First-principles data

An O atom (bonded to 1 In and 2 Ga; to 2 In and 2 Ga without the defect; 3.99 Å from the defect) at interstitial H (charge +1; as a hydroxyl; nearest metals Ga at 2.5 Å, Ga at 2.7 Å, In at 2.7 Å, In at 2.7 Å and Ga at 2.8 Å) in amorphous InGaO_x (In/Ga = 1/1) was studied in DFT-r2SCAN (remark: not checked against measurements; a learned potential made the glass; without the cell's charged background, about 0.2 eV higher per unit of positive charge; with the core hole its sign may differ), where its initial-state contribution to the O 1s binding energy shift from the average over O atoms in the defect-free film equals -0.03 eV and its defect-induced initial-state shift in the O 1s binding energy of the same atom equals 0.05 eV.